First-principles data

quartz (silicon(IV) oxide) (P3₂21), substitutional As impurity at the Si site next to a vacant O site, charge 0, spin 1/2, about C1 symmetry, nucleus: O with 2 Si at 1.62 Å, 1.62 Å from the atom with the most spin, the higher in isotropic coupling's size of 2 such / PBEsol on HSE06 geometries / ¹⁷O isotropic hyperfine coupling constant -59.2 MHz / ¹⁷O anisotropic HFCC A_aniso (A∥ = A_iso + 2A_aniso) -10.9 MHz / electric quadrupole interaction constant eQV_zz/h of O-17 -4.68 MHz / atomic spin population (Voronoi partitioning) 0.071 electrons
monoclinic hafnium(IV) oxide (P2₁/c), substitutional Ti impurity at the Hf site, charge +1, spin 1/2, about C1 symmetry, nucleus: O with 1 Ti at 1.88 Å and 2 Hf at 2.16 to 2.21 Å, 2.6 Å from the atom with the most spin / r²SCAN on HSE06 geometries (remark: in a test radical the isotropic part was over 25% off the all-electron value) / ¹⁷O isotropic hyperfine coupling constant -17.9 MHz / ¹⁷O anisotropic HFCC A_aniso (A∥ = A_iso + 2A_aniso) -16.7 MHz